Simulation summary

When the gas-phase protolysis TiBr4 + CH3SH → Ti(CH3S)Br3 + HBr is calculated with PW6B95-D3(BJ)//ωB97X-D3(BJ) (remark: the same calculation in ωB97M-V missed its lab check on activation energies), the activation enthalpy ΔH‡ at 298 K for the singlet pathway from isolated reactants is 67.9 kJ/mol.
When the gas-phase reaction SiH2IN(CH3)2 + HI → SiHI2N(CH3)2 + H2 is calculated with CCSD(T)//ωB97X-D3(BJ) (remark: the same calculation in ωB97M-V missed its lab check on activation energies; its basis overbinds saddles with such heavy atoms, so the barrier is probably too low), the activation enthalpy ΔH‡ at 298 K for the singlet pathway from isolated reactants is 134.1 kJ/mol.
We ran ωB97M-V//ωB97X-D3(BJ) on the gas-phase oxidative addition RhCl3 + CH3CH2I → Rh(C2H5)Cl3I (remark: this method missed its lab check on activation energies; a ground state's spin is unsure; backside and radical paths weren't searched) and found that its activation enthalpy ΔH‡ at 298 K for the singlet pathway from isolated reactants is 41.5 kJ/mol.
When the gas-phase ligand exchange WH2Cl4 + SiH4 → WH3Cl3 + SiH3Cl is calculated with PBE0-D3(BJ)//ωB97X-D3(BJ) (remark: not checked against measurements; a lower saddle may exist), the activation enthalpy ΔH‡ at 298 K for the singlet pathway from isolated reactants is 18.5 kJ/mol.
When the gas-phase silylation W((CH3)3CN)2(N(CH3)2)2 + Si2H6 → W((CH3)3CN)2(N(CH3)2)(SiH3) + SiH3N(CH3)2 is calculated with PW6B95-D3(BJ)//ωB97X-D3(BJ) (remark: not checked against measurements), the activation enthalpy ΔH‡ at 298 K for the singlet pathway from isolated reactants is 58.2 kJ/mol.
When the gas-phase reaction CrO2Cl2 + H2O2 → CrO2(OOH)Cl + HCl is calculated with r²SCAN-D4//ωB97X-D3(BJ) (remark: the same calculation in ωB97M-V missed its lab check on activation energies), the activation enthalpy ΔH‡ at 298 K for the singlet pathway from isolated reactants is 46.3 kJ/mol.
When the gas-phase oxidative addition Ir(MeCp) + H2S → IrH(MeCp)(SH) is calculated with PW6B95-D3(BJ)//ωB97X-D3(BJ) (remark: the same calculation in ωB97M-V missed its lab check on activation energies; strong spin-orbit coupling is left out), the activation enthalpy ΔH‡ at 298 K for the singlet pathway from isolated reactants is -130.1 kJ/mol.
We ran ωB97M-V//ωB97X-D3(BJ) on the gas-phase abstraction Cu(P(CH3)3)(acac) + O → Cu(P(CH2)(CH3)2)(acac) + OH (acac: acetylacetonate) (remark: this method missed its lab check on activation energies; the saddle lies below the separated products) and found that its enthalpy barrier at 298 K with respect to the free reactants on the triplet potential energy surface is -107.6 kJ/mol.
We ran PW6B95-D3(BJ)//ωB97X-D3(BJ) on the gas-phase reaction SiHCl3 + CH3CH2OH → SiHCl2OCH2CH3 + HCl (remark: the same calculation in ωB97M-V missed its lab check on activation energies; part of the path wasn't followed, so the barrier may be higher) and found that its activation enthalpy ΔH‡ at 298 K for the singlet pathway from isolated reactants is 41.4 kJ/mol.
We ran PBE0-D3(BJ)//ωB97X-D3(BJ) on the gas-phase reaction MoCp2 + Si(OH)(NH2)3 → MoH(OSi(NH2)3)Cp2 (second reactant: a molecular model of a silanol on nitride; surface modeled: silicon nitride) (remark: not checked against measurements) and found that its activation enthalpy ΔH‡ at 298 K for the singlet pathway from isolated reactants is 32.5 kJ/mol.
We ran r²SCAN-D4//ωB97X-D3(BJ) on the gas-phase protolysis Pt(CH3O)(CH3)(cod) + CH3OH → Pt(CH3O)2(cod) + CH4 (cod: 1,5-cyclooctadiene) (remark: the same calculation in ωB97M-V missed its lab check on activation energies) and found that its activation enthalpy ΔH‡ at 298 K for the singlet pathway from isolated reactants is 137.4 kJ/mol.
We ran ωB97M-V//ωB97X-D3(BJ) on the gas-phase protolysis TaCp(CO)4 + CH3OH → Ta(CH3O)(CO)4 + CpH (remark: this method missed its lab check on activation energies) and found that its activation enthalpy ΔH‡ at 298 K for the singlet pathway from isolated reactants is 121.8 kJ/mol.
When the gas-phase protolysis Co(CH2CHCH2)(CO)3 + HI → CoI(CO)3 + CH3CHCH2 is calculated with ωB97M-V//ωB97X-D3(BJ) (remark: this method missed its lab check on activation energies), the activation enthalpy ΔH‡ at 298 K for the singlet pathway from isolated reactants is 71.4 kJ/mol.
When the protolytic cleavage of a ligand from Al(CH3)3 by (CH3)2NNH2 yielding Al(CH3N(CH3)NH)(CH3)2 and CH4 in the gas phase is calculated with PBE0-D3(BJ)//ωB97X-D3(BJ) (remark: the same calculation in ωB97M-V missed its lab check on activation energies), the activation enthalpy ΔH‡ at 298 K for the singlet pathway from isolated reactants is -1.7 kJ/mol.
When the protolytic cleavage of a ligand from Co(CH2CHCH2)(CO)3 by CH3CH(CH3)OH yielding Co(CH3CH(CH3)O)(CO)3 and CH3CHCH2 in the gas phase is calculated with r²SCAN-D4//ωB97X-D3(BJ) (remark: the same calculation in ωB97M-V missed its lab check on activation energies), the enthalpy barrier at 298 K with respect to the free reactants on the triplet potential energy surface is 138.6 kJ/mol.
When the gas-phase protolysis TaCp(CO)4 + HCOOH → Ta(HCOO)(CO)4 + CpH is calculated with PBE0-D3(BJ)//ωB97X-D3(BJ) (remark: the same calculation in ωB97M-V missed its lab check on activation energies), the activation enthalpy ΔH‡ at 298 K for the singlet pathway from isolated reactants is 134.8 kJ/mol.
When the protolytic cleavage of a ligand from TaI5 by (CH3)3CNH2 yielding Ta((CH3)3CNH)I4 and HI in the gas phase is calculated with PW6B95-D3(BJ)//ωB97X-D3(BJ) (remark: the same calculation in ωB97M-V missed its lab check on activation energies), the activation enthalpy ΔH‡ at 298 K for the singlet pathway from isolated reactants is 33.3 kJ/mol.
We ran PBE0-D3(BJ)//ωB97X-D3(BJ) on the gas-phase reaction Pt(CH3)2(CO)2 + HBr → Pt(CH3)Br(CO)2 + CH4 (remark: the same calculation in ωB97M-V missed its lab check on activation energies) and found that its activation enthalpy ΔH‡ at 298 K for the singlet pathway from isolated reactants is 54.4 kJ/mol.
We ran CCSD(T)//ωB97X-D3(BJ) on the gas-phase reaction RuH(O)F3 + H2 → RuH2(O)F2 + HF (remark: the same calculation in ωB97M-V missed its lab check on activation energies; a species has a lower, rearranged form; its basis overbinds saddles with such heavy atoms, so the barrier is probably too low) and found that its activation enthalpy ΔH‡ at 298 K for the singlet pathway from isolated reactants is 97.1 kJ/mol.
When the gas-phase reaction GeH4 + H2O2 → GeH3OOH + H2 is calculated with CCSD(T)//ωB97X-D3(BJ) (remark: the same calculation in ωB97M-V missed its lab check on activation energies; its basis overbinds saddles with such heavy atoms, so the barrier is probably too low), the activation enthalpy ΔH‡ at 298 K for the singlet pathway from isolated reactants is 186.6 kJ/mol.
We ran PBE0-D3(BJ)//ωB97X-D3(BJ) on the protolytic cleavage of a ligand from NbBr5 by CH3CH(CH3)OH yielding Nb(CH3CH(CH3)O)Br4 and HBr in the gas phase (remark: the same calculation in ωB97M-V missed its lab check on activation energies) and found that its activation enthalpy ΔH‡ at 298 K for the singlet pathway from isolated reactants is -11.5 kJ/mol.
When the gas-phase reaction Mo(N(CH3)2)4 + C6H5OH → Mo(OC6H5)(N(CH3)2)3 + HN(CH3)2 (second reactant: a molecular model of a phenolic hydroxyl; surface modeled: an oxidised carbon mask, or a resist) is calculated with PBE0-D3(BJ)//ωB97X-D3(BJ) (remark: not checked against measurements), the activation enthalpy ΔH‡ at 298 K for the singlet pathway from isolated reactants is -17.1 kJ/mol.
When the ligand redistribution MoF6(g) + Ga(CH3)3(g) → Mo(CH3)F5(g) + Ga(CH3)2F(g) is calculated with PW6B95-D3(BJ)//ωB97X-D3(BJ) (ωB97X-V for some structures) (remark: not checked against measurements), the activation enthalpy ΔH‡ at 298 K for the singlet pathway from isolated reactants is 21.2 kJ/mol.
When the insertion WOF4(g) + SiF2(g) → WO(SiF3)F3(g) is calculated with r²SCAN-D4//ωB97X-D3(BJ) (remark: the same calculation in ωB97M-V missed its lab check on activation energies), the activation enthalpy ΔH‡ at 298 K for the singlet pathway from isolated reactants is -19.9 kJ/mol.
We ran PBE0-D3(BJ)//ωB97X-D3(BJ) on the gas-phase reaction WOF4 + CH3CH2OH → WO(CH3CH2O)F3 + HF (remark: the same calculation in ωB97M-V missed its lab check on activation energies; the saddle lies below the separated products) and found that its activation enthalpy ΔH‡ at 298 K for the singlet pathway from isolated reactants is -7.6 kJ/mol.
We ran PW6B95-D3(BJ)//ωB97X-D3(BJ) on the formation of [RhH(acac)F] from [Rh(acac)] and HF by gas-phase oxidative addition (acac: acetylacetonate) (remark: the same calculation in ωB97M-V missed its lab check on activation energies; a ground state's spin is unsure) and found that its enthalpy barrier at 298 K with respect to the free reactants on the triplet potential energy surface is 53.8 kJ/mol.
When the gas-phase silylation SnCl2 + SiHCl3 → Sn(SiCl3)Cl + HCl is calculated with PBE0-D3(BJ)//ωB97X-D3(BJ) (remark: not checked against measurements; the saddle lies below the separated products), the activation enthalpy ΔH‡ at 298 K for the singlet pathway from isolated reactants is 111.3 kJ/mol.
We ran CCSD(T)//ωB97X-D3(BJ) on the gas-phase ligand exchange RuOF4 + AlH(CH3)2 → RuH(O)F3 + Al(CH3)2F (remark: not checked against measurements; a far lower saddle may exist; its basis overbinds saddles with such heavy atoms, so the barrier is probably too low) and found that its activation enthalpy ΔH‡ at 298 K for the singlet pathway from isolated reactants is -41.2 kJ/mol.
We ran PBE0-D3(BJ)//ωB97X-D3(BJ) on the gas-phase protolysis Sc(Me-amd)3 + N2H4 → Sc(Me-amd)2(NH2NH) + HMe-amd (HMe-amd: N,N'-dimethylacetamidine, Me-amd: N,N'-dimethylacetamidinate) (remark: the same calculation in ωB97M-V missed its lab check on activation energies; the saddle lies below the separated products) and found that its activation enthalpy ΔH‡ at 298 K for the singlet pathway from isolated reactants is -34.7 kJ/mol.
When the gas-phase protolysis Ru(Me-amd)2(CO)2 + HN(CH3)2 → Ru(N(CH3)2)(Me-amd)(CO)2 + HMe-amd (HMe-amd: N,N'-dimethylacetamidine, Me-amd: N,N'-dimethylacetamidinate) is calculated with PW6B95-D3(BJ)//ωB97X-D3(BJ) (remark: the same calculation in ωB97M-V missed its lab check on activation energies; the saddle lies below the separated products), the activation enthalpy ΔH‡ at 298 K for the singlet pathway from isolated reactants is -24.1 kJ/mol.
We ran ωB97M-V//ωB97X-D3(BJ) on the gas-phase ligand exchange Ti(N(CH3)2)2Cl2 + Si2H6 → TiH(N(CH3)2)2Cl + SiH3SiH2Cl (remark: not checked against measurements) and found that its activation enthalpy ΔH‡ at 298 K for the singlet pathway from isolated reactants is 117.5 kJ/mol.
When the gas-phase reaction SiHF3 + H2 → SiH2F2 + HF is calculated with r²SCAN-D4//ωB97X-D3(BJ) (remark: the same calculation in ωB97M-V missed its lab check on activation energies), the activation enthalpy ΔH‡ at 298 K for the singlet pathway from isolated reactants is 243.9 kJ/mol.